K2TiN2 in Ibam | r2SCAN meta-GGA | mass density 2.78 g/cm3 | cohesion energy 4.05 eV/atom
NiFeTh3N5 in C2/m | r²SCAN+rVV10 | mass density 10.73 g/cm3 | decomposition energy (negative if stable) 18 meV per atom | cohesion energy 6.67 eV/atom | density of states at the Fermi energy 0.19 per eV per atom